{"compound": "LuHBr2", "space_group": "P63/mmc", "method": "LDA+U", "hole mass (harmonic mean over directions) [m_e]": 0.937}
{"compound": "InY3O", "space_group": "No. 221", "method": "HISS", "volume [Å³ per atom]": 21.6}
{"compound": "Pd3AuW2", "space_group": "No. 25", "system": "+0.8% axial strain in the [001] direction", "method": "MS-PBEl", "density of states within about 0.2 eV of the Fermi level [states/eV per atom]": 0.500, "energy relative to the unstrained cell [meV/atom]": 1.036, "uniaxial stress, positive in tension [GPa]": 2.718}
{"compound": "Mo2WTa", "space_group": "No. 12", "method": "r2SCAN", "formation energy [eV per atom]": -0.09}
{"compound": "Ca3V2O8 (tricalcium divanadate)", "space_group": "No. 12", "method": "r2SCAN", "computed band gap [eV]": 3.88, "experiment": "Ca3V2O8 (R3c): optical gap = 3.5 eV (fundamental absorption boundary, optical absorption)"}
{"compound": "Pb5SnS6", "space_group": "No. 162", "method": "optPBE-vdW", "remark": "without LO-TO splitting", "highest zone-center phonon [cm⁻¹]": 232}
{"compound": "ordered BeSn0.5Ge0.5BiAs", "space_group": "No. 5", "method": "PBEsol", "lowest optical phonon at the zone centre (negative if imaginary) [cm⁻¹]": 51.59}
{"compound": "InZn2AgO4", "space_group": "No. 121", "system": "-2% axial strain in the [110] direction", "method": "r2SCAN", "lowest optical phonon at the zone centre (negative if imaginary) [cm⁻¹]": 47.97}
{"compound": "Co6Ru2FeLa3", "space_group": "No. 12", "method": "PBEsol+DMFT", "largest lasting moment of a d shell in the paramagnet [μB]": 2.128, "largest instantaneous moment of a d shell [μB]": 2.525}
{"compound": "Zn2CdBe2Te5", "space_group": "No. 119", "method": "PBEsol", "formation energy [eV per atom]": -0.34}
{"compound": "Au2CaSe2", "space_group": "No. 164", "system": "lattice parameters set to CaAg2Se2 values", "method": "MACE-MPA-0 (machine-learned potential)", "lowest optical phonon at the zone centre (negative if imaginary) [cm⁻¹]": 27.55}
{"compound": "Mg3BN3", "space_group": "P4/mmm", "method": "HSE06", "computed band gap [eV]": 1.36}